Simulation summary

| Compound | Symmetry | Case | Method | Result |
|---|---|---|---|---|
| tetragonal Sc2Ag2Cu2InGa | P-4m2 | superlattice, 3/3 stacking | r2SCAN | near-Fermi-level density of states (DOS, window half-width ≈ 0.4 eV) 0.348 states/eV per atom |
| orthorhombic HfZrW2Si2 | Fmm2 | - | PET-OMat-S (machine-learned potential) | formation energy -0.4 eV atom⁻¹ |